First-principles data

Calculations on the Σ83 (735)[11-2] symmetric tilt grain boundary in CsCl-type IrAl with DFT-r2SCAN yield a minimum Al-Al distance of 2.67 Å, a d_min(Al-Ir) of 2.35 Å and a minimum Ir-Ir distance of 2.57 Å.